Computed values

Calculations on trigonal Cs₂I₃ (space group #164) with r2SCAN+rVV10 yield a net magnetic moment μ of 0.00 μB/atom.
With r2SCAN meta-GGA, we obtain for orthorhombic Sc₂PbO₄ (space group #63) a net magnetic moment μ of 0.00 μB/atom.
With r2SCAN meta-GGA, we obtain for rhombohedral PbK₂GeO₄ (space group #160) a net magnetic moment μ of 0.00 μB/atom.
With r2SCAN+rVV10, we obtain for R-Nb₂O₅ a net magnetic moment μ of 0.00 μB/atom.
Calculations on VSiO3(PO4) (space group P1) with r2SCAN+U yield a net magnetic moment μ of 0.00 μB/atom.
With r2SCAN meta-GGA, we obtain for monoclinic Cr₃CsOS₄ (space group #12) a net magnetic moment μ of 0.00 μB/atom.
Calculations on Ce3Te (space group Pm-3m) with DFT (PBE) yield a net magnetic moment μ of 0.67 μB/atom.
Calculations on orthorhombic Pd₂Co (space group #71) with r2SCAN meta-GGA yield a net magnetic moment μ of 0.91 μB/atom.
Calculations on ZrTa8Te (space group P4/nmm) with DFT (PBE) yield a net magnetic moment μ of 0.00 μB/atom.
With r2SCAN meta-GGA, we obtain for CuAl2Si2N5 (space group P21) a net magnetic moment μ of 0.00 μB/atom.
Calculations on monoclinic MnAg₂S₂ (space group #9) with r2SCANh yield a net magnetic moment μ of 0.00 μB/atom.
Calculations on KLi2BAs2 (space group I4/mmm) with r2SCAN meta-GGA yield a net magnetic moment μ of 0.00 μB/atom.
Calculations on stannite CdCu₂SiTe₄ with r2SCAN+rVV10 yield a net magnetic moment μ of 0.00 μB/atom.
With r2SCAN+rVV10, we obtain for SrNi6C2 (space group Fd-3m) a net magnetic moment μ of 0.00 μB/atom.
Calculations on NaMoF4 (space group C2/c) with r2SCAN meta-GGA yield a net magnetic moment μ of 0.00 μB/atom.
With r2SCAN meta-GGA, we obtain for rhombohedral ZnCo₆ (space group #148) a net magnetic moment μ of 1.52 μB/atom.
Calculations on NaMnAs (space group P4/nmm) with HSE06 hybrid DFT yield a net magnetic moment μ of 0.00 μB/atom.
With r2SCAN+U, we obtain for monoclinic Cr₄La₄O₁₁ (space group #6) a net magnetic moment μ of 0.00 μB/atom.
With r2SCAN+rVV10, we obtain for orthorhombic ZrHfI₆ (space group #25) a net magnetic moment μ of 0.00 μB/atom.
With r2SCAN meta-GGA, we obtain for hexagonal BePtMn (space group #194) a net magnetic moment μ of 0.00 μB/atom.
Calculations on orthorhombic CrTl₂NaO₄ (space group #44) with r2SCAN+U yield a net magnetic moment μ of 0.12 μB/atom.
Calculations on monoclinic Cd₃NaRbO₄ (space group #8) with r2SCAN meta-GGA yield a net magnetic moment μ of 0.00 μB/atom.
With r2SCAN meta-GGA, we obtain for GdTa4C5 (space group C2/m) a net magnetic moment μ of 0.00 μB/atom.
With r2SCAN+U, we obtain for Ca4FeO5 (space group C2/m) a net magnetic moment μ of 0.00 μB/atom.